First-principles data

compound & theory & remark & barrier to pass through the sheet from its deepest physisorption well [eV] \\
\hline
individual H2S molecule on an unsupported graphene monolayer containing a single-ring six-vacancy cluster with 6 N_C substitutions on its rim & rev-vdW-DF2 on r2SCAN+rVV10 geometries & r2SCAN+rVV10 missed its lab check on the few such cases measured; assumes that the spin changes freely; the molecule can also react with the sheet; partly strain, at r2SCAN+rVV10's lattice constant & 1.17 \\